Q: What does r²SCAN+D3(BJ) give for HfH2S2 in C2/m?
A: The bulk modulus is 20 GPa.

Q: What does DFT-PBEsol give for GeHfO4 in Amm2?
A: The bulk modulus is 19 GPa.
As measured, GeHfO4 (I41/a) has a bulk modulus of 242 GPa.

Q: What does HISS give for Au3Nb4 in P6/mmm?
A: The bulk modulus is 196 GPa.

Task: estimate the DFT-PBEsol result for CoW in Pmma.
Answer: bulk modulus 308 GPa

Task: estimate the DFT-r2SCAN result for BiCdRbBr6 in P312 (on the lattice of CsCdBiBr6).
Answer: bulk modulus 9 GPa

Q: What does MACE-MPA-0 (machine-learned potential) give for Ti4MoCo in Cmmm?
A: The bulk modulus is 139 GPa.

Task: estimate the MACE-MPA-0 (machine-learned potential) result for PdMoNb6 in I4/mmm.
Answer: bulk modulus 209 GPa

Q: What does vdW-DF-cx give for fcc copper?
A: The bulk modulus is 173 GPa.
Experimentally, it has a bulk modulus of 142 GPa (fcc).

Task: estimate the SevenNet-0 (machine-learned potential) result for AlAuAg2Sc4 in R-3m.
Answer: bulk modulus 79 GPa

Q: What does BLYP give for CaNi3Si2 in P6/mmm?
A: The bulk modulus is 118 GPa.

Q: What does DFT-r2SCAN give for RuPb2 in P4/mmm?
A: The bulk modulus is 62 GPa.

Task: estimate the DFT-r2SCAN result for Au4FeV in Cmmm (remark: doubtful).
Answer: bulk modulus 136 GPa